Simulation summary

[HSE06 on r2SCAN geometries] a-InGaZnO (In:Ga:Zn = 1:1:4), O atom (bonded to 1 In, 1 Ga and 1 Zn; 3.84 Å from the defect) at an O vacancy (charge 0; the missing O was bonded to 1 Ga and 2 Zn; nearest metals Ga at 1.5 Å, Zn at 1.7 Å, Zn at 1.7 Å, Zn at 3.4 Å and Zn at 3.4 Å) (remark: such values missed their lab check; a learned potential made the glass): ¹⁷O QCC (C_Q) = 5.28 MHz
[HSE06 on r2SCAN geometries] amorphous In-Ga oxide (In:Ga = 1:1), O atom (bonded to 1 In and 2 Ga; 2.67 Å from the defect) at an O vacancy holding one H (charge -1; as H on metal; the missing O was bonded to 1 In and 2 Ga; nearest metals Ga at 1.9 Å, Ga at 2.1 Å, In at 2.2 Å, In at 3.5 Å and Ga at 3.7 Å) (remark: such values missed their lab check; a learned potential made the glass; metals trap two of the electrons, and in HSE06 such forms are almost never as stable as charge +1): ¹⁷O QCC (C_Q) = 4.68 MHz
[r2SCAN+rVV10] otherwise H-covered Si(110), band of the symmetric Si-H stretch of SiH3 bonded to Ge (2 modes per cell) at the reacting site after the step Si2H6(g) → SiH3* + SiH3* (at two bonded surface atoms (bare Ge and bare Ge)), 1.3 nm² cell (remark: the product may have lower forms): harmonic wavenumber of the lowest mode in the band = 2189 1/cm, harmonic wave number of the uppermost mode in the band = 2195 1/cm, harmonic infrared absorption frequency for surface-normal polarisation = 2195 1/cm, harmonic frequency for in-plane polarization = 2189 1/cm
[HSE06] Si dangling bond (backed by three O) near the interface of SiO2 on Si(001) under 1.5% biaxial compression, 3.3 Å into a-SiO₂ from interface 2 (E_F = E_VBM of Si, μ set by H₂ molecules) (remark: one site in one model; not checked against measurements): formation energy of the charge state +1 defect from the hydrogen-passivated site = 1.98 eV, formation energy of the charge state 0 defect from the hydrogen-passivated site = 1.97 eV, formation energy of the charge state -1 defect from the hydrogen-passivated site = 3.36 eV
[r2SCAN] CuAu-I ordered InGaAs2 (P-4m2), Ti on Ga's site, In and Ga in alternate (001) planes (the real alloy is mostly random), charge +1 (remark: such values missed their lab check, which had only other elements; one k-point can split like atoms by about 0.3 eV): initial-state chemical shift of the In 3d binding energy with respect to the defect-free host, averaged over 8 atoms located 4.2 Å from the center of the defect = 0.28 eV, initial-state chemical shift of the Ga 2p binding energy with respect to the defect-free host, averaged over 4 atoms located 4.2 Å from the center of the defect = 0.23 eV
[a mean-field microkinetic model on r2SCAN+rVV10//rev-vdW-DF2 (worse than guessing on published processes)] Ir grown by thermal ALD on Ir(111) from alternating pulses of (EtCp)Ir(CO)2 and N₂H₄, doses: 10 Pa for 2 s then 100 Pa for 10 s, with 5 s purges (remark: this model missed its lab check; the precursor already loosens a ligand as it lands; the model has no sink for the precursor's carbon, so any that stays limits growth; self-limited growth, with solid C favoured; not yet steady; growth that counts as self-limited may still rise with the dose): net GPC (Ir, 300 °C) = 0.32 atoms/nm²
[r2SCAN with a full core hole] a-InGaZnO (In:Ga:Zn = 10:1:1), O atom (neighbours In at 2.03 Å (which has 4 O), In at 2.15 Å (5 O), In at 2.36 Å (6 O); 1.37 Å from the defect) at an O vacancy (charge +2; the missing O was bonded to 3 In; nearest metals In at 2.1 Å, In at 2.3 Å, In at 2.5 Å, In at 2.9 Å and In at 3.4 Å), spectrum broadened by 1 eV, photon energies calibrated using the experimental ZnO peak (remark: not checked against measurements; a learned potential made the glass): X-ray absorption cross-section σ at O K-edge peak 1 of 3 = 1.13 Mb, maximum cross-section σ_max of O K-edge absorption peak 2 of 3 = 0.54 Mb, oxygen K-edge X-ray absorption cross section at peak 3 of 3 = 0.47 Mb
[rev-vdW-DF2] H loss from CH₂NH* to give CHNH* and H* on the Si-terminated (210) facet of TiSi (axis convention b < c < a) (remark: this method missed its lab check): activation barrier relative to the adsorbed reactant = 0.66 eV, transition-state energy referenced to the vapor-phase reactant = -1.04 eV
[CCSD(T)//ωB97X-D3(BJ)] IrBr₄⁺ + O + 2e⁻ channel in electron ionization of gaseous IrOBr₄ (remark: not checked against measurements; some of this molecule's thresholds have a large triples correction): 0 K thermochemical limit for the reaction = 11.87 eV
[RPBE//rev-vdW-DF2] SiH₃N(CH₃)₂* → SiH₂N(CH₃)₂* + H* on Si-precovered Ni/Si-terminated NiSi(111) (2.6 Si/nm²), in-plane cell area 1.16 nm² (remark: the saddle is mainly another motion than the bond's breaking; the clean surface's value is doubtful; it binds differently on the clean surface): transition-state destabilization relative to the clean surface, both energies referenced to the gas (positive = less stable) = 0.60 eV
[r2SCAN on HSE06 geometries] h-BN, B vacancy (V_B), at the measured lattice, charge -2, spin 1/2, about Cs symmetry, nucleus: N with 3 B at 1.43 to 1.47 Å, 2.47 Å from the atom with the most spin, mean of 2 alike: ¹⁴N quadrupole coupling constant e²qQ/h = -0.06 MHz, ∫(ρ↑ − ρ↓) dV over the atom's Voronoi cell = 0.021 electrons
[r2SCAN molecular dynamics] pristine molybdenum (110) surface, one impact of a neutral 25 eV Ar atom, incident along the normal, aimed at a point 0.1 Å from the middle of the widest gap between the top atoms, on a line that passes 1.56 Å from Mo at the top and 1.72 Å from Mo at the top, slab at 0 K (remark: one trajectory, not a mean): kinetic energy of the retained atoms at the end of the 502 fs run = 5.84 eV, potential energy change at the end of the simulation (502 fs) = 7.71 eV, energy extracted by the damping forces emulating the rest of the solid over the whole 502 fs run = 9.11 eV
[r2SCAN] the bcc Ta(110) / fcc Rh(111) junction, listed from the bottom up, matched at 9:11 surface cells, strained by up to 0.3%, each crystal's close-packed rows turned from the last one's by 5° (remark: an idealized interface): Bader charge per area on the lower Ta (positive = electron loss) = 6.3 e/nm², net Bader charge per unit area of the upper Rh = -6.3 e/nm²
[transition-state theory on r2SCAN+rVV10 (no better than guessing on published processes)] bare W(110) versus amorphous SiO2 with 4.1 OH per nm², initial uptake of (cyclopentadienyl)tris(dimethylamido)hafnium after the inhibitor hexafluoroacetylacetone (enol) (100 Pa; a layer with a one-molecule gap in each cell wherever it stays), precursor at 10 Pa (remark: this method missed its lab check on sticking probabilities; first steps on ideal surfaces, not a film's selectivity; one patch of a glass that a learned potential made; the slab has a lower form; this approach missed its lab check on selectivity; uptake on W(110) may be too high): log10 of the ratio of the uptake rate on W(110) to that on SiO₂ at 150 °C = 0.0, log10 of the ratio of the uptake rate on W(110) to that on SiO₂ at 250 °C = 0.0, log10 of the ratio of the uptake rate on W(110) to that on SiO₂ at 350 °C = 0.0
[r2SCAN+rVV10] OH/m-HfO₂(-111) (clean surface), undissociated, 0.76 molecules/nm²: q_ads (Bader, net) = -0.70 e, ΔE_vac on adsorption = -0.09 eV, magnitude of the net Hirshfeld spin moment on the adsorbate = 0.00 μ_B
[rev-vdW-DF2] Sn in place of one Si atom in the top plane of the Ru/Si-terminated CsCl-type RuSi(110) surface: z(Sn) − z(top atoms of clean surface) = 0.76 angstrom, distance of Sn from the ideal lattice position = 0.76 angstrom, nearest-neighbor Sn–Ru distance = 2.75 angstrom, nearest-neighbor Sn–Si distance = 3.00 angstrom, net Bader charge of Sn = 0.41 e, greatest distance moved by a host atom = 0.08 angstrom